First-principles data

noncrystalline SiO₂ with a surface Si-CH₃ concentration of 4.1 per nm², reaction SiMe3(NMe2) → SiMe3* + NMe2* (opening one of the surface's Si-O bonds; SiMe3(NMe2) = (dimethylamino)trimethylsilane), 1.45 nm² slab cell, gas phase at 10 Pa / transition-state theory on HSE06-D3(BJ)//r2SCAN+rVV10 (remark: r2SCAN+rVV10 missed its lab check on sticking probabilities; a higher saddle may lie on the way; an unconfirmed saddle; may include the release of crowding strain; one patch of a glass that a learned potential made; the slab may have a lower form; with estimated vibrations) / kB T² d ln k/dT for the reaction from the adsorbed state at 250 °C: 1.68 eV / log10 of the first-order rate constant for reaction of the adsorbed species, in s⁻¹, at 250 °C: -5.2 / log10 of the rate constant of the reverse reaction in s⁻¹ at 250 °C: 12.3 / log10(forward TOF / s⁻¹) at 250 °C, without the back reaction: -12.2